Calculations on OPd2Y4 (space group P21/m, monoclinic) with r²SCAN yield an absorption of a small sphere in water (400 to 700 nm) of 28 μm²/μm³ and an absorption of a small sphere in water (700 to 1350 nm) of 7.7 μm²/μm³.

Calculations on NaSeTeY (space group R3m, rhombohedral) with HSE06 yield a calculated least direct gap of 3.03 eV, a calculated band gap with spin-orbit coupling of 1.69 eV and a calculated least direct gap with spin-orbit coupling of 2.88 eV.

With r²SCAN, we obtain for AlCa6Mg3 (space group P21/m, monoclinic) a mean Bader charge (Ca) of 1.17 e, a mean Bader charge (Mg) of -1.48 e and a mean Bader charge (Al) of -2.55 e.

With r²SCAN+U, we obtain for CaCs3Np2O9 (space group P3m1, trigonal) an electrons per atom (filled shells, O 2p) of 4.7 and a band centre from the valence band top (filled shells, O 2p) of -1.72 eV.